DFT results

Within HSE06 hybrid DFT, SrMgZn<sub>3</sub> in I-4m2 is found to have a DOS within ~0.2 eV of E<sub>F</sub> of 0.462 states/eV per atom.
Ta<sub>2</sub>Ru<sub>2</sub>VN<sub>5</sub> in P-6m2 was studied in DFT-LDA, where its DOS within ~0.2 eV of E<sub>F</sub> equals 0.633 states/eV per atom.